First-principles data

At the r²SCAN level, the (010) surface of BaPt2AsSb [P21/m, No. 11] (9.3 Å thin film) (remark: doubtful: the cells may differ in a second way, such as a distortion that only some of them made, so their differences needn't come from the stated change) shows a work function Φ of 3.7 eV. At the PBEsol+SOC level, a slab model of the (010) surface of PtNi2 (about 11 Å thick, with iron in place of the outermost nickel) shows a work function Φ of 5.2 eV. At the TASK level, the (001) surface of IrSbP [P21/c, No. 14] (5.8 Å thin film) shows a work function Φ of 4.5 eV. At the LDA level, the (010) surface of Ag2Al [Cm, No. 8] (5.8 Å thin film) shows a work function Φ of 4.3 eV. At the HSE level, the (11-20) surface of BaMg2Ag4Zn [R-3m] (9.2 Å film) shows a work function Φ of 3.3 eV. According to r2SCAN+rVV10, the (11-20) surface of Ta2MoCrN4 [P-6m2, No. 187] (7.1 Å thin film) has a work function Φ of 4.2 eV. According to optB88-vdW, the (110) surface of Mg5Ni [P4/mmm, No. 123] (8.8 Å thin film) has a work function Φ of 3.8 eV. At the HSE level, a slab model of the (010) surface of titanium orthosilicate (TiSiO4) (thickness t ≈ 9 Å (ordered-cell indices), Se substitution at the outermost O sites) (remark: doubtful: the run may have ended in a false, metastable or unconverged electronic or spin state) shows a work function Φ of 5.3 eV. According to SOGGA, the (010) surface of NiPS [P21/c, No. 14] (5.5 Å thin film) has a work function Φ of 5.2 eV. At the r²SCAN level, the (010) surface of La2PtCuGe4 [Amm2, No. 38] (6.5 Å thin film) shows a work function Φ of 3.9 eV. At the GGA-PBEsol level, the (100) surface of SrMn2C2 [I4/mmm] (7.1 Å film) shows a work function Φ of 3.7 eV. At the HSE level, the (100) surface of Co3Si [Cmcm, No. 63] (9.3 Å thin film) (remark: doubtful: the cells may be in different spin or electronic states, so their differences needn't come from the stated change) shows a work function Φ of 4.2 eV. At the rev-vdW-DF2 level, the (110) surface of Ta4Ru [I4/m, No. 87] (10.2 Å thin film) shows a work function Φ of 4.3 eV. According to LDA, the (100) surface of AgIn2PSe2 [I-4m2, No. 119] (8.4 Å thin film) has a work function Φ of 4.9 eV. According to vdW-DF-cx, a 2D sheet of ScHfTe4 [P2/m, No. 10] (thickness of 2 layers) has a work function Φ of 5.5 eV. According to r2SCAN+SOC, the (110) surface of Ti3Ru2Pt [P4/mmm, No. 123] (4.4 Å thin film) has a work function Φ of 4.3 eV. According to HSEsol, the (100) surface of Sc6CN2 [C2/m, No. 12] (6.9 Å thin film) has a work function Φ of 2.5 eV. According to r²SCAN, the (010) surface of Ge3Se4 [C2/m, No. 12] (9.3 Å thin film) has a work function Φ of 5.1 eV. According to r2SCAN+D3(BJ)+SOC, the (11-20) surface of Zr3NbGa2C2 [P3m1, No. 156] (4.9 Å thin film) has a work function Φ of 3.4 eV. According to v2-sregTM, the (001) surface of Ca2Pd6Sb [C2/m] (12.1 Å film) has a work function Φ of 4.6 eV. At the r2SCAN+rVV10+SOC level, the (100) surface of Hf2AlSi2 [Immm, No. 71] (7.7 Å thin film) shows a work function Φ of 4.4 eV. According to r²SCAN, the (001) surface of BaAuGa2 [Cmcm, No. 63] (14.4 Å thin film) has a work function Φ of 3.1 eV. According to MS1, the (100) surface of ScZrTiAl [P4/nmm, No. 129] (10.4 Å thin film) has a work function Φ of 3.5 eV. At the GGA-PBEsol level, the (11-20) surface of SrHgPb [P63mc, No. 186] (7.5 Å thin film) (remark: doubtful: this method may have relaxed the cell to another structure than the given one) shows a work function Φ of 3.7 eV.